Calculated properties

We ran r²SCAN on Ba₂SrW₂O₉ in R3̄m (+3.38% [11̄00]/[0001] shear strain) (remark: without LO-TO splitting) and found that its top zone-centre optical mode is 886 cm-1.

We ran PBEsol+D3 on Sr₂Sb₂O₂S₃ in C2/m ((001)-plane biaxial strain: +2.4%) and found that its cell volume per atom is 21.6 Å³ per atom.

We ran GGA-PBEsol on BaCaNi2Si2 in P4mm and found that its E_f is -0.55 eV atom⁻¹.

When LaV₂CoIr in Cmcm is calculated with r²SCAN, the DOS within ~0.2 eV of EF is 0.741 states/eV per atom.